Computed values

## Cl1 Lu1 O1 in P4/nmm, #129
PBE results
calculated energy gap: 4.8 eV

## Ba2CaAs2 (barium calcium arsenide) in Cmc2_1, #36, +2.4% biaxial strain in the (001) plane
PBE+D3 results
remark: doubtful: it includes the strain energy of another functional's geometry
elastic strain energy: 0.600 meV/atom

## Pb3WS6 (lead tungsten sulfide) in Fm-3m, #225, on the lattice of Ba3WS6
PBE results
avg. NN distance rNN: 2.719 angstrom
first-shell ⟨d⟩ at the Pb site: 3.579 angstrom

## InGa3Al2As6 (indium gallium aluminum arsenide) in P3m1, #156
r²SCAN results
remark: doubtful: it includes the strain energy of another functional's geometry
formation enthalpy: -0.5 eV per atom